Computed values

crystal; space group; system; theory; result
RuNi3Si4; Pm; +0.5% biaxial strain in the (001) plane; DFT-LDA; density of states within about 0.2 eV of the Fermi level 0.235 states/eV per atom
SnPd4Te5Se5; P3m1; -0.75% uniaxial strain along [1-100]; r2SCAN+rVV10; mean transverse strain 0.320 %